First-principles data

PBEsol on HSE06 geometries gives a S-on-As substitution next to a vacant Ga site in cubic gallium monoarsenide (charge 0, spin 1, about Cs symmetry, nucleus: As with 4 Ga at 2.45 to 2.47 Å, 4.07 Å from the atom with the most spin, mean of 2 alike) (remark: the ground state is unsure) a quadrupole coupling constant e²qQ/h of ⁷⁵As of 6.97 MHz and a spin density integrated over the atom's Voronoi cell of 0.040 electrons.